compound; case; theory; remark; energy of the substitutional O above the most stable state of O there [eV]; energy of the interstitial O above the most stable state of O there [eV]
O transport along the coincidence interface of Cu(111) with α-Al2O3(0001), Al-terminated; coincidence-site match of 13:4 surface cells, θ = 13.9°, Al2O3 strain -4.2%, -4.2%; DFT (PBEsol); "the same calculation in r2SCAN missed its lab check; an idealized interface; the cell's two interfaces act on each other across the thin layer"; 0.53; 0.00
O diffusion along the Al(111)/Ti-terminated TiN(111) coincidence interface; coincidence-site match of 13:12 surface cells, θ = 16.1°, TiN strain -1.7%, -1.7%; r2SCAN meta-GGA; "this method missed its lab check; an idealized interface"; 0.38; 0.00